crystal & symmetry & functional & computed largest spacing between adjacent energy levels near the Fermi level [eV] & computed gap between the highest occupied and lowest unoccupied levels [eV] \\
\hline
As₄BrKO₆ & P6/mmm, no. 191 & HSE06 & 4.216 & 4.216 \\